DFT results

Formula	Case	Theory	Remark	Isotropic ⁶⁷Zn hyperfine coupling constant [MHz]	Smallest-magnitude principal component of the zinc-67 hyperfine interaction [MHz]	Intermediate-magnitude principal component of the zinc-67 hyperfine interaction [MHz]	⁶⁷Zn hyperfine tensor eigenvalue of greatest magnitude [MHz]
low-density non-crystalline InGaZnO4 (mass density 4.75 g/cm³)	Zn atom (neighbours O at 1.89, 2.08, 2.10 and 2.13 Å; nearest metal Zn at 3.02 Å; 4.87 Å from the defect) at an O vacancy (charge +1; the missing O was bonded to 2 In and 1 Zn; nearest metals In at 2.0 Å, In at 2.5 Å, Zn at 2.7 Å, Ga at 3.3 Å and In at 3.6 Å)	HSE06 on r²SCAN geometries	not checked against measurements; a learned potential made the glass; the isotropic part lacks core polarization; this form is never the stable one in HSE06	10.1	9.5	9.6	11.0